With HSE06 hybrid DFT, we obtain for a (101)-oriented surface of tetragonal Co1 Sn4 in P4/nbm (8.3 Å film) an E$_{vac}$ − E$_F$ of 4.47 eV.